First-principles data

Ge1 Hf1 Ti1 (Ima2, #46) | PBEsol+DMFT | calculated bandgap energy 0.0 eV
Ba1 Cl2 Hg1 O2 Sn1 (Cm, #8), at the lattice parameters of SnPbHgO₂Cl₂ | HSE06 hybrid DFT | calculated bandgap energy 3.3 eV
HfZnIn (P63/mmc) | r2SCAN+SOC | calculated bandgap energy 0.0 eV
BaPbSe2 (P4/mmm) | HSE06 hybrid DFT | calculated bandgap energy 1.6 eV
K1 O2 Y1 (P6₃/mmc, #194) | rSCAN | calculated bandgap energy 4.7 eV
Ag1 Br1 Ca1 I5 (P1, #1), at the lattice parameters of SrAgI₅Br | HSE06 hybrid DFT | calculated bandgap energy 0.0 eV
B1 P1 Si2 (I-42d, #122), at p = 2 GPa | HSE06 hybrid DFT | calculated bandgap energy 0.9 eV
Hf1 S3 Se3 Sn2 (P3m1, #156) | evGW0@r2SCAN | calculated bandgap energy 1.6 eV
Sr2TeBr2 (R-3m), +1.5% uniaxial strain along [0001] | rev-vdW-DF2 | calculated bandgap energy 2.7 eV
Mg2SnSiN4 (I-42m), at 8 GPa | HSE06 hybrid DFT | calculated bandgap energy 3.0 eV
Si5Sn (I-4m2) | HSE06 hybrid DFT | calculated bandgap energy 0.9 eV
Se6 Si2 Ti1 (P-31m, #162) | HSE06 hybrid DFT | calculated bandgap energy 0.0 eV
In1 Ni4 Sb1 (C2/m, #12) | DFT-LDA | calculated bandgap energy 0.0 eV
nitratine (sodium nitrate) | HSE06 hybrid DFT | calculated bandgap energy 5.1 eV
K3AlP2 (Ibam), +2.4% biaxial strain in the (001) plane | DFT (PBEsol) | calculated bandgap energy 0.8 eV
Al2 As1 B3 N4 (Imm2, #44) | TASK | calculated bandgap energy 1.0 eV
K1 Sc1 Te2 (P-42₁m, #113) | AM05 | calculated bandgap energy 0.8 eV
ordered CdSe₀.₁₂₅Te₀.₈₇₅ (P-4m2, #115) | HSE12 | calculated bandgap energy 1.7 eV
Al2 Ir3 Mn3 Ta3 Tl1 (Imm2, #44) | HISS | calculated bandgap energy 1.4 eV
Ag2 Cl6 Zr1 (R-3, #148), (0001)-plane biaxial strain: +2% | rVV10 | calculated bandgap energy 2.5 eV
C1 Hf3 N3 Nb1 (Pmmm, #47) | HSE06 hybrid DFT | calculated bandgap energy 0.0 eV
InGaAlP3 (P3m1) | MS2 | calculated bandgap energy 1.6 eV
C6 Mo3 Si2 Ti1 (P3m1, #156), +0.75% strain applied along the [0001] axis | HSE06 hybrid DFT | calculated bandgap energy 0.0 eV
Rb2ZnGeSe4 (I-42m) | HSE06 hybrid DFT | calculated bandgap energy 2.8 eV